Calculated properties

When FrLuSe2 (francium lutetium selenide) (No. 166) ((10-10)-plane biaxial strain: -0.8%) is calculated with r2SCAN+SOC, the volume per atom is 31.7 Å³ per atom. We ran hybrid DFT (HSE06) on Mg2PbGePAs3 (P1) and found that its calculated density is 4.639 g/cm³, its average distance from each atom to its closest neighbor is 2.464 Å, its lattice parameter a is 5.977 Å, its length of lattice vector b is 6.021 Å, its c-axis lattice parameter is 7.172 Å and its average distance from the Ge site to its 4 nearest neighbors is 2.413 Å. We ran DFT (PBEsol) on ordered RbCl0.25Br0.75 (No. 221) (+1.2% strain applied along the [110] axis) (remark: without LO-TO splitting) and found that its highest optical phonon frequency at Γ is 97 1/cm. When Ba2CaS3 (barium calcium sulfide) (No. 164) is calculated with DFT (PBEsol), the calculated smallest valence-to-conduction band gap at the same k-point is 2.252 eV. We ran PET-MAD-S 1.6 (machine-learned potential) on Sn2PbZnSeTe3 (No. 38) and found that its bulk modulus K is 26 GPa. We ran DFT (r2SCAN) on CdGaAsSe (No. 160) and found that its E_f is -0.56 eV/atom. When Pb2Sn2SSe3 (Pmm2) is calculated with DFT (PBEsol), the volume per atom is 26.6 Å³ per atom. We ran DFT (PBEsol) on ZrHfAg (P4/nmm) (remark: without LO-TO splitting) and found that its highest optical phonon frequency at Γ is 177 1/cm. When HfZrTiS6 (hafnium zirconium titanium sulfide) (No. 149) is calculated with BEEF-vdW, the volume per atom is 23.3 Å³ per atom. When TeAsBr (No. 186) is calculated with DFT-LDA, the volume per atom is 27.0 Å³ per atom. When intermetallic SrPt2Hg3 (No. 191) is calculated with DFT (PBEsol), the lattice parameter a is 5.915 Å, the c-axis lattice parameter is 4.357 Å, the calculated density is 13.58 g/cm³, the average distance from each atom to its closest neighbor is 2.876 Å, the distance from mercury to the closest atom in its first coordination shell is 2.768 Å and the d_max from Hg to its first coordination shell is 2.958 Å. We ran AM05 on intermetallic PtCu2Al2 (No. 156) and found that its electronic density of states near the Fermi level (within about 0.2 eV) is 0.319 states/eV per atom. When ordered Si1.5Ge1.5N4 (No. 166) (in the Zr3Si3N8 lattice) is calculated with DFT (r2SCAN), the lowest optical phonon frequency at Γ (imaginary shown as negative) is 158.5 1/cm. We ran HSE03 on intermetallic VNi2Zn (No. 123) (in the VRu2Zn lattice) and found that its total magnetic moment per atom is 0.83 μB per atom. We ran PBEsol+D3 on BiSeO (No. 139) and found that its CBM effective mass is 0.26 mₑ. We ran DFT-LDA on intermetallic Ir6Zn3Al2Ga (No. 71) (under +3.6% shear between [001] and [010]) and found that its electronic density of states near the Fermi level (within about 0.4 eV) is 0.316 states/eV per atom.